First-principles data

Formula	Case	Functional	Remark	C_Q(⁶⁷Zn) [MHz]
reduced-density amorphous InGaZnO4 (ρ = 4.75 g cm⁻³)	Zn atom (bonded to 4 O; 3.97 Å from the defect) at interstitial H (charge -1; as a hydroxyl; nearest metals Ga at 2.5 Å, Zn at 2.5 Å, Ga at 2.9 Å, Zn at 2.9 Å and Zn at 3.2 Å)	HSE06 on r2SCAN geometries	such values missed their lab check; a learned potential made the glass; metals trap two of the electrons, and in HSE06 such forms are almost never as stable as charge +1; includes a lasting rearrangement of the glass	23.9